First-principles data

Calculations on the (010) surface of ScNbCo2Sb2 in Pmn21 (8.4 Å film) with PBEsol+DMFT yield a largest lasting magnetic moment of any d shell in the paramagnetic regime of 0.125 μ_B and a largest unscreened (instantaneous) d-shell local moment of 1.752 μ_B. With PET-MAD-S 1.6+D3(BJ) (machine-learned potential), we obtain for Rb3SF in Pm-3m an aggregate compressional wave velocity V_P of 3.474 km s⁻¹, a transverse acoustic velocity v_T in polycrystalline form of 1.888 km s⁻¹ and an elastic-constant Debye temperature T_D of 203.9 K. With DFT (r2SCAN), we obtain for Na substituting for Zn in wurtzite ZnO in P63mc (1 in 18) (remark: doubtful) a net magnetic moment of the simulation cell (spin only) of 0.313 μ_B and a largest on-site spin moment of 0.023 μ_B. With DFT (PBEsol), we obtain for La_Mo in A15 Mo3Ir (1 out of 24) a density of states within about 0.4 eV of the Fermi energy of 1.107 states/eV per atom.